Computed values

| Crystal | Space group | System | Method | Remark | Griffith work of fracture after relaxation in a 1×1 in-plane cell (both fracture surfaces together) [J/m^2] | Unrelaxed cleavage energy (total for both faces) [J/m^2] | Critical stress σ$_{c}$ for rigid cleavage, estimated at the r²SCAN peak-stress opening [GPa] |
|---|---|---|---|---|---|---|---|
| Al | Fm$\bar{3}$m, #225 | cleavage along the (111) plane, cleaved between atomic layers spaced 2.30 Å apart | r2SCAN+rVV10 on r2SCAN geometries | not checked against measurements | 2.20 | 2.20 | 14.1 |